First-principles data

Crystal	Space group	System	Functional	Remark	Result
the gas-phase oxidative addition Rh(C2H4)(acac) + CH3CH2I → Rh(C2H4)(C2H5)(acac)I	-	acac: acetylacetonate	ωB97M-V//ωB97X-D3(BJ)	this method missed its lab check on activation energies; backside and radical paths weren't searched	enthalpy barrier at 298 K with respect to the free reactants on the singlet potential energy surface -20.4 kJ mol⁻¹
a 3-layer stack of InSe in AbbA BccB AbbA stacking	-	sites lettered from the bottom, anions in capitals, doped by two symmetric gates, carriers at 300 K, atoms held fixed	rev-vdW-DF2	not checked against measurements; rough if the carriers fill a light pocket	EF − EV at p = 3×10¹³ cm⁻² 14 meV; EF − EV at p = 1×10¹³ cm⁻² 51 meV; EF − EV at p = 0.3×10¹³ cm⁻² 85 meV; Fermi level position with respect to the CBM for 0.3×10¹³ electrons/cm² 67 meV; Fermi level position with respect to the CBM for 1×10¹³ electrons/cm² 146 meV; Fermi level position with respect to the CBM for 3×10¹³ electrons/cm² 409 meV
fluorinated α-Al2O3(0001) with 10.2×10¹⁴ F/cm²	-	reaction Al(acac)* + F* + Hacac(g) → Al(acac)2* + HF(g) at a top Al atom (originally bonded to 3 F and 3 O), 1.37 nm² cell of a rebuilt version of the surface	HSE06-D3(BJ)//r²SCAN+rVV10	not checked against measurements; crowded by its periodic images; the starting site has a lower form; the surface has many rebuilt forms, and lower ones may exist	reaction energy of ligand uptake -0.64 eV
InGaZnO4 in the amorphous phase	-	O atom (bonded to 1 In, 2 Ga and 1 Zn at 1.89 to 2.22 Å), defect-free quenched configuration #8	DFT (r2SCAN)	such values missed their lab check; a learned potential made the glass	¹⁷O QCC (C_Q) 3.48 MHz; electric-field-gradient (EFG) asymmetry η 0.49
monoclinic HfO2	P21/c	Si on Hf's site next to a vacancy of O, charge -2, on the O site with 3 Hf at 2.04 to 2.14 Å, atom: Hf with 6 O at 2.04 to 2.27 Å and 1 Si at 2.81 Å, 2.2 Å from the defect	HSE06 ΔSCF on r²SCAN geometries	such values missed their lab check, which had only other elements; the frozen core may make Hf's shifts 10 to 20% too large	binding-energy shift of the Hf 4f photoemission peak from its position in the defect-free material -1.47 eV
a-GaZnO (Ga:Zn = 1:2)	-	O atom (of those within 4 Å) whose 1s level changes most at an O vacancy (charge 0)	HSE06 on r²SCAN geometries	such values missed their lab check; a learned potential made the glass; some sites include a lasting rearrangement of the glass	site-averaged magnitude of C_Q for ¹⁷O (7 sites) 4.04 MHz; unsigned ¹⁷O QCC (C_Q), min. over 7 sites 2.72 MHz; ¹⁷O NMR quadrupolar coupling magnitude abs(C_Q), highest of 7 sites 5.86 MHz; variability (1 SD) in the magnitude of the ¹⁷O QCC (C_Q) across 7 sites 1.10 MHz
WC (tungsten carbide)	P-6m2, hexagonal	isolated [0001] nanowire with a diameter of 0.61 nm, made, 8 atoms/cell, cell formula W4C4, 300 K, I ∥ wire axis	DFT (r2SCAN)	not checked against measurements; partly reconstructed from the ideal cut; magnetic here, unlike the bulk, perhaps spuriously; functionals differ widely on its moments	ballistic conductance 3.88 G₀; ballistic conductance normalised to cross-sectional area 1.02 ×10¹⁵ S/m²; ballistic conductance per unit area normalised by its bulk value 4.61; σ/σ_bulk (same constant τ) 7.96; relative contribution of the majority spin channel to the total ballistic conductance 64 %
gaseous GaMe2(SiCl3)	-	name: dimethyl(trichlorosilyl)gallium	ωB97M-V//ωB97X-D3(BJ)	-	proportion of the added electron's orbital lying outside the occupied shells of the free atoms at the optimized anion geometry 9 %; √⟨r²⟩ of the excess-electron orbital at the anion's equilibrium structure 2.2 angstrom
In-Ga-Zn oxide (amorphous, 3:2:1 metal atomic ratio)	-	In atom (neighbours O at 2.03, 2.08, 2.12, 2.33 and 2.36 Å; nearest metal In at 3.28 Å), defect-free quenched configuration #1	r²SCAN ΔSCF	not checked against measurements; a learned potential made the glass	In 3d core-level binding energy shift relative to the In average in the defect-free film 0.28 eV
gas-phase reaction PdCp(allyl) + H2 → PdCpH + propene	-	-	r²SCAN-D4//PBE0-D3(BJ)	not checked against measurements	ΔH(298 K) of reaction 133.7 kJ mol⁻¹
gaseous [ZnEtCl]2	-	-	PBE0-D3(BJ)	-	Zn-C internuclear separation (center-ligand) 1.944 angstrom; minimum Zn-Cl distance from the central atom to a ligand 2.291 angstrom; r_max(Zn–Cl), central atom to ligand 2.351 angstrom; q_IAO of the central Zn 1.24 e; q(Zn) of the central atom from Bader analysis 0.96 e; central atom–central atom distance 3.231 angstrom
AlSc	Pm-3m, cubic	V_Al–H complex, 1 Al and 4 Sc around the H atom, energy to form the vacancy counted, H2 gas as the H source, removed Al placed in a pure Al reservoir	PBEsol on rescaled r²SCAN geometries	not checked against measurements	solution energy without ZPE correction 1.01 eV; ZPE-corrected solution energy (ZPE from r2SCAN) 1.04 eV